formula, space group, system, method, remark, E_int of the pair (< 0 for attraction) [eV]
Al16P10SiAs5, P1, close pair, PBEsol, doubtful, -0.510